With r2SCAN meta-GGA, we obtain for the Co_Cu-H_i pair in Cu (copper) [Fm$\bar{3}$m] (supercell, N$_{sites}$ = 108) (remark: not checked against measurements; a lower filling of the d orbitals may be missing; only an order of magnitude, with no vibrational entropy) a log10 of the equilibrium pairing constant (the pairs' concentration over the product of the lone atoms', all per host atom, in dilute solution at 100 °C) of 2.1 and a log10 of the equilibrium pairing constant (the pairs' concentration over the product of the lone atoms', all per host atom, in dilute solution at 400 °C) of 1.8.